First-principles data

We ran PBE+D3(BJ) on a two-dimensional structure of ordered Ba0.75Sr0.25FI (remark: doubtful: it includes the strain energy of another functional's geometry) and found that its mixing energy relative to isostructural SrFI and BaFI sheets is 7.862 meV/atom.